At the mBJ level, YAl2N3 (space group C2/c) shows a harmonic average of the effective mass of holes over crystal directions of 0.655 mₑ.
According to PBEsol, BaF4Hg (space group R-3m, no. 166) has a modulus of rigidity (Hill average) of 8.02 GPa, a Young's modulus E in the Hill approximation of 23.25 GPa, an elastic constant C11 of 82.29 GPa, an elastic constant C12 of 77.99 GPa and an elastic constant C13 of 65.91 GPa.
According to PBE, strontium titanate (SrTiO3) (space group P4mm, no. 99) has a crystallographic density Dx of 4.946 g cm⁻³, a mean nearest-neighbour (NN) spacing of 2.077 angstrom, a lattice parameter a of 3.932 angstrom, a lattice parameter c of 3.983 angstrom and a mean bond length between the Sr site and its 8 nearest neighbours of 2.751 angstrom. When SrTiO3 (Pm-3m) is measured, the density is 5.12 g/cm³ (293 K).
At the r2SCAN+D3(BJ) level, Cl2F2Ti (space group Cmmm, no. 65) (+1% (010) biaxial strain) shows a longest Ti bond length in the first coordination shell of 1.962 angstrom and a strain perpendicular to the (010) plane of -0.209 %.
At the PBEsol level, wurtzite copper(I) iodide (space group P63mc, no. 186) shows a lowest q = 0 optical phonon frequency ν_opt (minus sign if imaginary) of 38.44 cm^-1.
At the PBEsol level, C2HfTa (space group R-3m, no. 166) shows a crystallographic density Dx of 13.82 g cm⁻³, a mean nearest-neighbour (NN) spacing of 2.245 angstrom, a lattice parameter a of 3.190 angstrom, a lattice parameter c of 15.69 angstrom and a mean bond length between the Hf site and its 6 nearest neighbours of 2.286 angstrom. As measured, Ta0.5Hf0.5C (alloy, rock salt, Fm-3m) has a density of 13.6 g/cm³ (X-ray diffraction).
At the GFN1-xTB (tight binding) level, B4N3P (space group R-3m) shows a calculated smallest direct gap of 2.396 eV.
At the r²SCAN level, Br4Cd3F2 (space group I4/mmm, no. 139) shows a total (electronic + ionic) dielectric constant of 13.5.
At the HSE06@PBE level, C2GePb (space group P-4m2, no. 115) (uniaxial ε_[110] = +2%, ε⊥ = 0) shows a calculated Eg of 0.95 eV.
At the LDA level, NaP2SbSe6 (space group C2, no. 5) (remark: doubtful: it includes the strain energy of another functional's geometry) shows an enthalpy of formation of -0.30 eV/atom.
At the PBEsol level, Ti2Au3In3 (space group Amm2) shows a lattice parameter a of 4.723 angstrom, a lattice parameter b of 6.112 angstrom, a lattice parameter c of 10.14 angstrom, a crystallographic density Dx of 11.70 g cm⁻³, a mean nearest-neighbour (NN) spacing of 2.843 angstrom and a smallest first-neighbour distance of indium of 2.872 angstrom.
According to PET-OMat-S (machine-learned potential), N2PbTi (space group R-3m, no. 166) has a lowest q = 0 optical phonon frequency ν_opt (minus sign if imaginary) of -180.3 cm^-1.